r2SCAN gives Ca2Rh (101) (I4/mcm) (thickness t = 4.6 Å) a surface energy γ of 0.70 J/m². r2SCAN predicts that MgCd2Hf3N6 (P31m) has an enthalpy of formation of -1.17 eV/atom.